First-principles data

* (201)-oriented Ti2AuBe2 surface (space group P4/mbm): PBEsol E_vac − E_F 4.4 eV
* Ca7SnGe16O40 (space group C2): HSE06 magnetic moment per atom 0.0 Bohr magnetons per atom
* Pr2Sn2O7 (space group Fd-3m): r2SCAN cell volume per atom 14 Å3/atom
* Sr15Cu8PdO24 (space group C2): r2SCAN+U D_calc 5.59 g cm⁻³, decomposition energy (negative if stable) 46 meV per atom
* LaBi3Te6 (space group P21/m): HSE06 computed direct band gap 1.12 eV, computed band gap in the presence of spin-orbit coupling 0.21 eV
* Rb2NaYCl6 (space group Fm-3m): DD-r2SCANH with spin-orbit coupling difference between the lowest direct and fundamental band gaps (E_dir − E_g) in DD-r2SCANH 0.00 eV
* (100)-oriented Cs2BaP2O7 surface (space group P2_1/c): band alignment in G0W0 (on r2SCAN's bands) G0W0 ionization potential of the most stable surface 7.44 eV, G0W0 electron affinity of the most stable surface -0.55 eV
* Rb2NiAs2 (space group Cmcm): r2SCAN magnetic moment per atom 0.0 Bohr magnetons per atom
* (100)-oriented Zr2Se surface (space group Pnma): r2SCAN E_vac − E_F 3.7 eV
* (01-18)-oriented Ti3Ir3Al2 surface (space group R3m): r2SCAN surface energy 2.2 J m⁻²
* PdCu4 (space group P4_2/m): r2SCAN rigidity modulus 52 GPa, elastic modulus 142 GPa
* Bi2OSe2 (space group R-3m): HSE06+D3 cell volume per atom 23 Å3/atom
* CrTi2O6 (space group C2/m): r2SCAN+U computed direct band gap 0.09 eV
* CdRuTe4 (space group P2/m), (100) surface: r2SCAN E_vac − E_F 5.2 eV
* (101)-oriented BaTm2Te4 surface (space group Pnma): r2SCAN+rVV10 surface energy 0.7 J m⁻²
* (100)-oriented Cs3Au2 surface (space group Pnma): r2SCAN (remark: on (100), next to Au and Cs) activation barrier E_a for dissociative adsorption of H2(g) calculated with the r2SCAN functional 0.423 eV, E_ads(dissociated H2, adjacent fragments, r2SCAN) -0.50 eV, r²SCAN transition state energy for dissociative chemisorption of H2 0.42 eV